Ca₂AuCu in Fm3̄m | r²SCAN | E_form: -0.41 eV/atom
Ag₃In in Pmm2 | PBEsol (remark: doubtful: the cells may differ in a second way, such as a distortion that only some of them made, so their differences needn't come from the stated change) | ⟨vF⟩: 10.39 10⁵ m/s | direction-averaged Drude plasma frequency: 7.899 eV | orientationally averaged ρλ figure of merit: 10.13 10⁻¹⁶ Ω m²
MgCrO₄ in I4₁/amd | mBEEF | me*: 1.65 mₑ
Ba2In2O5 in P4/mmm | PBEsol (remark: doubtful) | average electronic part of the relative permittivity: 5.316 | long-wavelength refractive index n∞ averaged over polarisation directions: 2.306
ScPt₂Zn in I4/mmm | HSE06 | bulk modulus K: 169 GPa
HgV₂O₆ in C2/m | MS2 (remark: doubtful: it includes the strain energy of another functional's geometry) | E_form: -1.95 eV/atom
ZnBiP in I2₁2₁2₁ | MACE-MPA-0 (machine-learned potential) | lowest optical-branch frequency at the BZ center (negative for an imaginary mode): 32.66 cm-1
LuRu₃B in Pm3̄m, fixed HfRu₃B cell | HSE06 | calculated energy band gap: 0.00 eV
Ti₂N₂O in I4/mmm | OFR2 | E_form: -2.15 eV/atom
TiNiSi₄ in R3̄m, uniaxially strained by +0.75% along [112̄0] | PBEsol | electronic density of states near the Fermi level (within about 0.2 eV): 0.354 states/eV per atom | strain energy: 0.407 meV per atom | tension-positive uniaxial stress: 1.163 GPa
NiAuTe in P4/nmm | PBEsol | lowest optical-branch frequency at the BZ center (negative for an imaginary mode): 35.99 cm-1 | ab-plane electron-phonon resistivity at 300 K: 40.39 μΩ cm | phonon resistivity ρph parallel to c at T = 300 K: 39.93 μΩ cm | electron-phonon coupling parameter: 0.670 | conduction-electron mean free path at 300 K: 3.437 nm
SrMgZnSi₂ in I4̄m2 | HSE12s (remark: without LO-TO splitting) | highest Γ-point phonon frequency: 407 cm-1